Calculated properties

r²SCAN predicts that AlAuC2Sc4 [#187] has a plasma frequency of 3.24 eV, a rms Fermi velocity of 3.87 ×10⁵ m/s, a resistivity times mean free path of 22.0 ×10⁻¹⁶ Ω m², a lowest plasma frequency of 1.03 eV, a highest plasma frequency of 3.90 eV and a resistivity times mean free path along best axis of 15.7 ×10⁻¹⁶ Ω m².
r²SCAN gives PtRu4Sc5 [#123] a plasma frequency of 5.70 eV, a rms Fermi velocity of 6.25 ×10⁵ m/s, a resistivity times mean free path of 10.3 ×10⁻¹⁶ Ω m², a lowest plasma frequency of 5.46 eV, a highest plasma frequency of 5.82 eV and a resistivity times mean free path along best axis of 9.73 ×10⁻¹⁶ Ω m².
r²SCAN gives ordered W0.5Mo0.5Rh [#25] a plasma frequency of 6.71 eV, a rms Fermi velocity of 5.97 ×10⁵ m/s, a resistivity times mean free path of 6.83 ×10⁻¹⁶ Ω m², a lowest plasma frequency of 6.11 eV, a highest plasma frequency of 7.49 eV and a resistivity times mean free path along best axis of 5.46 ×10⁻¹⁶ Ω m².
r²SCAN gives Al4Ba2CuPd [#38] a plasma frequency of 3.71 eV, a rms Fermi velocity of 5.12 ×10⁵ m/s, a resistivity times mean free path of 19.5 ×10⁻¹⁶ Ω m², a lowest plasma frequency of 2.86 eV, a highest plasma frequency of 4.24 eV and a resistivity times mean free path along best axis of 15.8 ×10⁻¹⁶ Ω m².
r²SCAN gives LiNiS3U [#11] a plasma frequency of 0.53 eV, a rms Fermi velocity of 0.91 ×10⁵ m/s, a resistivity times mean free path of 171 ×10⁻¹⁶ Ω m², a lowest plasma frequency of 0.22 eV, a highest plasma frequency of 0.78 eV and a resistivity times mean free path along best axis of 86.5 ×10⁻¹⁶ Ω m².
r²SCAN gives AgSn8Sr2 [#123] a plasma frequency of 5.23 eV, a rms Fermi velocity of 8.23 ×10⁵ m/s, a resistivity times mean free path of 15.9 ×10⁻¹⁶ Ω m², a lowest plasma frequency of 4.84 eV, a highest plasma frequency of 5.42 eV and a resistivity times mean free path along best axis of 15.3 ×10⁻¹⁶ Ω m².
r²SCAN predicts that ordered V3Ga0.75Al0.25 [#47] has a plasma frequency of 1.59 eV, a rms Fermi velocity of 1.45 ×10⁵ m/s, a resistivity times mean free path of 31.3 ×10⁻¹⁶ Ω m², a lowest plasma frequency of 1.45 eV, a highest plasma frequency of 1.81 eV and a resistivity times mean free path along best axis of 24.7 ×10⁻¹⁶ Ω m².
r²SCAN predicts that Co6Fe5Ge [#71] has a plasma frequency of 5.11 eV, a rms Fermi velocity of 6.64 ×10⁵ m/s, a resistivity times mean free path of 14.9 ×10⁻¹⁶ Ω m², a lowest plasma frequency of 4.58 eV, a highest plasma frequency of 5.49 eV and a resistivity times mean free path along best axis of 13.2 ×10⁻¹⁶ Ω m².